amorphous InGaZnO4 surface model (OH coverage = 6.9 nm⁻²), band of the rock of SiH2 bonded to N and O (one mode per cell) at the reacting site before the step O-H* + O-SiH2(NEt2)* → (O)2SiH2* + HNEt2 (earlier: SiH2(NEt2)2 binds at O-H and loses NEt2 as HNEt2), supercell cross-section 1.2 nm² / PBEsol (remark: not checked against measurements; one small patch, and a learned potential made the glass; rough, from few k-points) / IIR per cell (in-plane, x + y) 19 km/mol
O(2×1)/Mo(110) with threefold-hollow adsorption at θ_O = 0.5, C atom (bonded to 3 H and N; one of 2 alike) of intact adsorbed SiH3(NMe2), adsorption density 0.89 nm⁻² / r2SCAN ΔSCF on r2SCAN+rVV10 geometries (remark: not checked against measurements; at best metastable, as a reacted form is lower) / initial-state part of the C 1s shift (relative to C bonded to 3 H and N in gaseous SiH3(NMe2), after adding the adsorbate-free surface's work function) 0.87 eV
rock salt Al0.67Sc0.33N with C on 2.08% of the anion sites and O on 2.08% of the anion sites, stress-free, one quasi-random Al32Sc16CN46O cell / r2SCAN+rVV10 / volume/cation 18.74 Å3
α-cristobalite SiO2(101) with 4.9 single silanols per nm², band of the O-C stretch of CH2 bonded to C and O (mixed with the rock of CH3 bonded to C; the 2nd highest in wavenumber of 3 such; one mode per cell) at the reacting site after the step O-H* + Hf(OEt)4 → O-Hf(OEt)3* + EtOH, 1.6 nm² cell / rev-vdW-DF2 (remark: such values missed their lab check in r2SCAN+rVV10; the product may have lower forms) / vibrational frequency in the harmonic approximation 1097 cm^-1
aqueous-phase TS2 for Ti-O bond dissociation of the Ti silicate cluster TiF3-OSi(OH)3 by HF, 3 further explicit waters, etchant at 1 mol/L, a path on which the metal first binds the new group; at this point: H transfer / ωB97M-V/SMD//B3LYP-D4 / WBI of the Ti–O bond to the leaving group 0.45 / IAO partial charge of the central Ti 1.65 e / leaving O atom charge (IAO) -0.93 e
amorphous indium-zinc oxide (1:1 In:Zn), O atom (neighbours Zn at 1.99 Å (which has 4 O), In at 2.13 Å (5 O), In at 2.14 Å (5 O), In at 2.15 Å (5 O); 2.81 Å from the defect) at an O vacancy (charge +2; the missing O was bonded to 3 In and 1 Zn; nearest metals In at 2.0 Å, Zn at 2.2 Å, In at 2.4 Å, In at 2.5 Å and In at 3.5 Å) / LAK with a full core hole on r2SCAN geometries (remark: such values missed their lab check; a learned potential made the glass) / O K-edge onset energy relative to that of the same atom in the defect-free cell -0.19 eV / O K-edge XAS centroid shift vs. the same atom in the defect-free structure -0.03 eV
amorphous In-Zn oxide (In:Zn = 5:1), O atom (bonded to 3 In; to 4 In without the defect; 3.67 Å from the defect) at interstitial H (charge -1; as a hydroxyl; nearest metals In at 2.5 Å, In at 2.5 Å, In at 2.6 Å, In at 2.9 Å and In at 2.9 Å) / r2SCAN (remark: such values missed their lab check; a learned potential made the glass; the structure isn't a minimum in HSE06; it may ionize in a larger cell; metals trap two of the electrons, and in HSE06 such forms are almost never as stable as charge +1; includes a lasting rearrangement of the glass) / oxygen-17 quadrupolar coupling C_Q 3.51 MHz / quadrupole asymmetry parameter η 0.18
amorphous In-Ga-Zn oxide (In:Ga:Zn = 1:4:1), O atom (bonded to 1 In, 1 Ga and 1 Zn; 2.67 Å from the defect) at an O vacancy holding one H (charge -1; as H on metal; the missing O was bonded to 3 Ga; nearest metals Ga at 1.6 Å, Ga at 1.7 Å, Ga at 2.1 Å, Ga at 3.4 Å and Ga at 3.5 Å) / r2SCAN (remark: such values missed their lab check; a learned potential made the glass; metals trap two of the electrons, and in HSE06 such forms are almost never as stable as charge +1) / oxygen-17 quadrupolar coupling C_Q 5.33 MHz / quadrupole asymmetry parameter η 0.54
wurtzite GaN [P63mc], Ge on Ga's site next to Mn on Ga's site, charge +1, spin 2, about C1 symmetry, nucleus: Ga with 4 N at 1.94 to 1.97 Å, 3.18 Å from the atom with the most spin / HSE06 (remark: the isotropic part lacks core polarization) / smallest-magnitude principal value of the ⁶⁹Ga hyperfine tensor 16.2 MHz / ⁶⁹Ga principal hyperfine coupling constant (second largest in magnitude) 16.6 MHz / ⁶⁹Ga A-tensor eigenvalue of largest magnitude 20.2 MHz
hydroxylated (-111) face of monoclinic-phase ZrO2 bearing 4.5 bridging OH groups per square nanometer, Ru atom (bonded to 7 C) of intact adsorbed tricarbonyl(1,3-cyclohexadiene)ruthenium, adsorption density 0.75 nm⁻² / HSE06 ΔSCF on r2SCAN+rVV10 geometries (remark: not checked against measurements; less sure for a transition metal in a compound) / core-level Ru 3d5/2 binding-energy shift (relative to Ru bonded to 7 C in gaseous Ru(chd)(CO)3) -0.45 eV
W [Im-3m], Nb on W's site next to a vacancy of W, in the lowest form on its migration path / RPBE (remark: the same calculation in PBEsol missed its lab check) / relaxation volume ΔV_rel -3.6 Å3
single Ta adatom on 1.5% biaxially tensile-strained Cu(111) / PBEsol (remark: not checked against measurements) / minimum activation energy for surface diffusion by hopping 0.053 eV